Calculated properties

When a defect pair of a fluorine dopant on an oxygen site and a titanium dopant on a gallium site in monoclinic gallium oxide (charge +1, spin 1/2, on the O site with 3 Ga at a mean 1.91 Å and the Ga site with 6 O at a mean 2.00 Å, about C1 symmetry, nucleus: Ti with 5 O at 1.95 to 2.14 Å and 1 F at 2.14 Å, part of the defect and with the most spin) is calculated with PBEsol on HSE06 geometries (remark: transition-metal guests' couplings missed their lab check; the orbital term is left out, and may be large), the ⁴⁷Ti anisotropic hyperfine coupling b (A∥ = a + 2b) is 14.3 MHz. We ran PBEsol on HSE06 geometries on Ti on Hf's site next to interstitial H in HfO2 (Pca21) (charge -2, spin 1/2, about C1 symmetry, nucleus: Ti with 7 O at 2.08 to 2.47 Å, part of the defect and with the most spin) (remark: transition-metal guests' couplings missed their lab check; the electron may be partly the host's own; the orbital term is left out, and may be large) and found that its ⁴⁷Ti anisotropic hyperfine coupling b (A∥ = a + 2b) is 15.0 MHz. We ran PBEsol on HSE06 geometries on Si on Zr's site next to Ti on Zr's site in monoclinic ZrO2 (P21/c) (charge -1, spin 1/2, about C1 symmetry, nucleus: Ti with 7 O at 2.01 to 2.37 Å and 1 Si at 2.84 Å, part of the defect and with the most spin) (remark: transition-metal guests' couplings missed their lab check; the orbital term is left out, and may be large) and found that its ⁴⁷Ti anisotropic hyperfine coupling b (A∥ = a + 2b) is 13.6 MHz. When Si on C's site next to Ti on Si's site in 4H-SiC (P63mc) (4H polytype, charge -1, spin 1/2, on the quasi-cubic site of C and the quasi-cubic site of Si, about Cs symmetry, nucleus: Ti with 4 C at 1.98 to 2.36 Å and 3 Si at 2.35 to 2.64 Å, part of the defect and with the most spin) is calculated with r2SCAN on HSE06 geometries (remark: transition-metal guests' couplings missed their lab check; a mean over unlike nuclei or directions; the orbital term is left out, and may be large; in a test radical the isotropic part was over 25% off the all-electron value), the ⁴⁷Ti anisotropic hyperfine coupling b (A∥ = a + 2b) is 7.77 MHz. When a defect pair of a titanium dopant on an aluminum site and an yttrium dopant on an aluminum site in wurtzite aluminum nitride (charge -1, spin 1, about Cs symmetry, nucleus: Ti with 5 N at 2.04 to 2.69 Å, part of the defect and with the most spin) is calculated with DD-PBE0 on HSE06 geometries (remark: transition-metal guests' couplings missed their lab check; the orbital term is left out, and may be large), the ⁴⁷Ti anisotropic hyperfine coupling b (A∥ = a + 2b) is -5.41 MHz. We ran r2SCAN on HSE06 geometries on a defect pair of a lithium dopant on a magnesium site and a titanium dopant on a magnesium site in rock salt magnesium oxide (charge 0, spin 1/2, about Cs symmetry, nucleus: Ti with 6 O at 1.97 to 2.13 Å, part of the defect and with the most spin) (remark: transition-metal guests' couplings missed their lab check; the orbital term is left out, and may be large; in a test radical the isotropic part was over 25% off the all-electron value) and found that its ⁴⁷Ti anisotropic hyperfine coupling b (A∥ = a + 2b) is 16.4 MHz. We ran PBEsol on HSE06 geometries on a molybdenum dopant on a titanium site in tetragonal strontium titanate (charge 0, spin 1, about C4h symmetry, nucleus: Ti with 6 O at 1.88 to 1.99 Å, 3.9 Å from the atom with the most spin, mean of 2 alike) (remark: hardly checked against measurements for such a metal; some of the distortion may be the host's own; the orbital term is left out, and may be large) and found that its ⁴⁷Ti anisotropic hyperfine coupling b (A∥ = a + 2b) is -0.43 MHz. When a titanium dopant on a gallium site in zinc blende gallium arsenide (F-43m) (charge -1, spin 1, about Td symmetry, nucleus: Ti with 4 As at 2.54 Å, part of the defect and with the most spin) is calculated with HSE (remark: transition-metal guests' couplings missed their lab check; the orbital term is left out, and may be large), the ⁴⁷Ti anisotropic hyperfine coupling b (A∥ = a + 2b) is 0.00 MHz. We ran r2SCAN on HSE06 geometries on Ti on Hf's site in HfSiO4 (I41/amd) (charge -2, spin 1, about Cs symmetry, nucleus: Ti with 8 O at 2.12 to 2.71 Å, part of the defect and with the most spin) (remark: transition-metal guests' couplings missed their lab check; the orbital term is left out, and may be large; in a test radical the isotropic part was over 25% off the all-electron value) and found that its ⁴⁷Ti anisotropic hyperfine coupling b (A∥ = a + 2b) is -4.44 MHz.